* V2ReMoS8 (space group Pmm2), neutral Mo on the vanadium site (site 1 of 2), 24 atoms per supercell: r2SCAN average DOS within approximately ±0.4 eV of the Fermi level 0.194 states/eV per atom
* ordered Cd0.5Hg0.5As2 (space group F222): WC average DOS within approximately ±0.4 eV of the Fermi level 0.129 states/eV per atom